Computed values

## Hg1 Pt1 Se3 [P3̄1c]
r2SCAN+rVV10 results
mass that the first step takes up as O2: 3.6 %